First-principles data

Task: estimate the DFT-PBE result for BIn2N3 [P3m1, no. 156] (remark: doubtful: it includes the strain energy of another functional's geometry).
Answer: E_form 0.29 eV/atom

Q: What does DFT (LDA) give for Ge2SbAuTe5 [P3m1, no. 156] (-1% equibiaxial strain in (0001))?
A: The density of states within about 0.2 eV of the Fermi energy is 0.642 states/eV per atom.

Q: What does DFT-PBE give for brookite titanium(IV) oxide [Pbca, no. 61] (+1% equibiaxial strain in (001))?
A: The harmonic mean of the directional hole effective masses is 1.514 mₑ.
Experimentally, unstrained TiO2 (anatase, I41/amd) has a hole mass of 0.8 m_e.

Task: estimate the DFT-PBEsol result for Ca6As2Cl3Br3 [P-4m2].
Answer: energy relative to the Pmmm ordering -2.663 meV atom⁻¹

Task: estimate the revPBE+D3(BJ) result for Cd4SeS3 [P-43m, no. 215].
Answer: volume per atom 25.5 Å^3/atom

Task: estimate the revTPSS result for Al2ScLaO6 [P-3m1, no. 164].
Answer: harmonic mean of the directional hole effective masses 1.640 mₑ

Task: estimate the DFT-PBEsol result for MoZnBa2O6 [Fm-3m, no. 225] (-1.5% equibiaxial strain in (001)).
Answer: ρ_calc 6.819 g/cm^3, average distance from each atom to its closest neighbor 2.110 Å, shortest O–neighbor distance in the first coordination shell 1.912 Å, longest O–X distance (X = first-shell neighbor) 2.178 Å and (001) out-of-plane strain 1.782 %

Q: What does DFT-PBEsol give for La2ScIn9 [P-3m1] (+3% biaxial strain in the (0001) plane, other dimensions held) (remark: doubtful)?
A: The strain energy per atom is 17.78 meV atom⁻¹.

Q: What does LAK give for an isolated sheet of NbOBrI (in-plane strain: +1.5%, biaxial) (remark: doubtful)?
A: The harmonic mean of the directional hole effective masses is 1.740 mₑ.

Q: What does DFT-r2SCAN give for AlInSb2 [R3m, no. 160] (shear strain of +4.5% between the [1-100] and [0001] directions)?
A: The lowest optical phonon frequency at Γ (imaginary shown as negative) is 42.00 cm-1.

Q: What does SevenNet-l3i5 (machine-learned potential) give for AlGa3In2Sb6 [P3m1, no. 156]?
A: The modulus of rigidity (Hill average) is 15.28 GPa, the E_Hill is 39.60 GPa, the C11 is 55.94 GPa, the C12 is 22.63 GPa, the C13 is 19.34 GPa and the C33 is 56.22 GPa.

Task: estimate the DFT-PBEsol result for SnHf2SiO8 [Pmmm].
Answer: ρ_calc 7.735 g/cm^3, average distance from each atom to its closest neighbor 1.957 Å, a-axis length 6.176 Å, lattice constant b 6.590 Å and c-axis lattice parameter 6.664 Å

Task: estimate the DFT-PBE result for galena (lead monosulfide) [Fm-3m, no. 225] (+1.6% uniaxial deformation along [001]).
Answer: electron effective mass 0.13 mₑ
In experiments on unstrained PbS (halite, Fm-3m), the electron mass is 0.16 m_e.

Task: estimate the PET-OMat-S+D3(BJ) (machine-learned potential) result for Al2AsSb [R3m].
Answer: C44 28.49 GPa

Task: estimate the DFT-PBEsol result for Na5Cl3Br2 [Immm, no. 71] (remark: doubtful).
Answer: harmonic mean of the directional hole effective masses 1.260 mₑ

Task: estimate the DFT-PBE result for TaTi2VO8 [Cm].
Answer: max. atomic spin moment m_s 1.903 Bohr magnetons